{"formula": "Zr₃HfP₄", "sg": "P-3m1", "case": "+3.38% shear strain between [11-20] and [1-100]", "xc": "vdW-DF-cx", "average DOS within approximately ±0.4 eV of the Fermi level [states/eV per atom]": 0.301}
{"formula": "PuGa", "sg": "I4/mmm", "xc": "v2-sregTM", "calculated energy band gap [eV]": 0.00}
{"formula": "Zr₂LaKO₆", "sg": "P4/mmm", "xc": "r2SCAN", "atomic volume [Å3/atom]": 14.1}
{"formula": "TaHfTeSSe₂", "sg": "C2/m", "case": "+0.8% biaxial strain in the (010) plane", "xc": "r²SCAN+D3(BJ)", "average DOS within approximately ±0.4 eV of the Fermi level [states/eV per atom]": 0.369, "strain-induced change in total energy [meV per atom]": 0.684, "mean in-plane normal stress in the tension-positive convention [GPa]": 0.639}
{"formula": "CsBrF₂", "sg": "R-3m", "xc": "SOGGA", "electron effective mass m* [m_e]": 1.16}
{"formula": "Mn₃Ba₂O₅", "sg": "Immm", "xc": "r2SCAN", "average DOS within approximately ±0.2 eV of the Fermi level [states/eV per atom]": 0.137, "spin polarization around the Fermi energy [%]": 38.39, "maximum local spin moment [μB]": 4.381}
{"formula": "Pb₂K₂AsP", "sg": "R3m", "xc": "PBEsol", "enthalpy of formation [eV/atom]": -0.28}
{"formula": "Mo₆ZrP₄", "sg": "P-6m2", "xc": "PBEsol", "atomic volume [Å3/atom]": 14.6}